Calculated properties

Q: What does HSE06 give for ordered Cs<sub>0.5</sub>Na<sub>0.5</sub>YSe<sub>2</sub> (P-6m2, No. 187)?
A: The computed band gap is 2.72 eV.